DFT results

Task: estimate the HSE06 hybrid DFT result for Cd2TiO4 (Pbam).
Answer: computed band gap Eg 3.10 eV

Task: estimate the the study of a defect (r²SCAN+rVV10, against HSE06's band edges) result for Ag substituting for Cd in tetragonal CdIn2SiAs4 (I-42m).
Answer: E_form (mid-gap Fermi level, growth conditions favoring the defect) 0.68 eV